DFT results

Cu3In in I4/mmm by DFT-PBEsol => cell volume per atom 13.6 Å^3/atom
CuNi4Se8 in F-43m by DFT-PBEsol => cell volume per atom 18.5 Å^3/atom
AlCo4Ge4Si3 in I-42m by vdW-DF3-opt2 => cell volume per atom 14.0 Å^3/atom
Al2Ga3InMn6 in Cm by MACE-MPA-0 (machine-learned potential) (remark: doubtful: it relaxed to a cell whose proportions differ from the given one's by over 8%) => cell volume per atom 14.2 Å^3/atom
B4OsPu in Cmmm by PET-OMat-S (machine-learned potential) (remark: not the ground state) => cell volume per atom 10.3 Å^3/atom
Ag4Au4Ga2Sb in C2/m by DFT-PBEsol => cell volume per atom 17.4 Å^3/atom
Pb8Ru in P-62m by DFT-r2SCAN => cell volume per atom 28.6 Å^3/atom
Fe3Si4 in C2/m by DFT-r2SCAN => cell volume per atom 13.1 Å^3/atom
CoCu in P4/nmm by MACE-MPA-0 (machine-learned potential) => cell volume per atom 11.5 Å^3/atom
Cd4MgY2 in C2/m by DFT-r2SCAN => cell volume per atom 24.2 Å^3/atom
Ba2AuAs in Fm-3m by PET-OMat-S (machine-learned potential) => cell volume per atom 32.8 Å^3/atom
SbSc4Te4 in C2/m by DFT-PBEsol => cell volume per atom 26.6 Å^3/atom